Simulation summary

SiFI3* dissociation into SiI3* and F* on the Si-terminated C49-TiSi2(021) surface (a < c < b) | harmonic transition-state theory on optB88-vdW//rev-vdW-DF2 (remark: the same calculation in rev-vdW-DF2 missed its lab check on barriers; the path may rise further; only an estimate, as no saddle converged) | log10(k_f/s⁻¹) at 200 °C 12.9 | log10(k_f/s⁻¹) at 300 °C 12.9 | log10(k_f/s⁻¹) at 400 °C 12.9 | log10 of the reaction probability per incident gas molecule at 300 °C 0.0